{"formula": "In2GaSe2S", "sg": "P3m1", "case": "+3.6% shear strain between [1-100] and [0001]", "xc": "r2SCAN+D4", "calculated minimum direct band gap [eV]": 0.969}
{"formula": "ScGe3BiTe6", "sg": "R3m", "case": "at 4 GPa", "xc": "r2SCAN+rVV10", "remark": "doubtful: the average over energy may be far from the value at the Fermi level itself, and can even change the other way", "DOS within ~0.4 eV of E_F [states/eV per atom]": 0.291}
{"formula": "tetragonal FeMn4Ni4", "sg": "#139", "xc": "r²SCAN", "remark": "not the ground state; doubtful: it includes the strain energy of another functional's geometry", "heat of formation [eV/atom]": 0.35}
{"formula": "trigonal BaMnOsO6", "sg": "#149", "xc": "HSE", "remark": "doubtful", "largest local magnetic moment (spin contribution) [Bohr magnetons]": 2.572}
{"formula": "tetragonal Pt4Ni5", "sg": "#139", "xc": "optB88-vdW", "net magnetic moment μ [μB per atom]": 0.48}
{"formula": "monoclinic Ti3PtSi4", "sg": "#6", "xc": "GGA-PBEsol", "average volume per atom [Å3/atom]": 14.5}
{"formula": "cubic NO2", "sg": "#204", "xc": "r2SCAN+D3(BJ)", "VRH Poisson's ratio": 0.218}
{"formula": "orthorhombic VTiTaB3", "sg": "#44", "case": "at the lattice parameters of VTiTaC3", "xc": "rev-vdW-DF2", "DOS within ~0.2 eV of E_F [states/eV per atom]": 0.257}
{"formula": "monoclinic Sr6TeS4Se", "sg": "#12", "case": "at p = 2 GPa", "xc": "HSE", "first-shell S bond distance (max.) [Å]": 3.091, "volume change [%]": -3.906}
{"formula": "beta-MoSi2", "sg": "P6222", "case": "+1.6% biaxial strain in the (10-10) plane", "xc": "M06-SX", "calculated minimum direct band gap [eV]": 1.367}
{"formula": "monoclinic C2H4N2Se2", "sg": "#14", "xc": "r2SCAN+D3(BJ)", "volumetric mass density [g/cm³]": 2.649, "average nearest-neighbor distance [Å]": 1.207, "a [Å]": 4.102, "lattice parameter b [Å]": 8.283, "cell length c [Å]": 8.221, "β angle of the conventional unit cell [deg]": 106.1}
{"formula": "orthorhombic Au6ZnGa", "sg": "#47", "xc": "DFT-LDA", "remark": "doubtful: it includes the strain energy of another functional's geometry", "configurational energy (Fmmm ordering taken as zero) [meV per atom]": 1.935}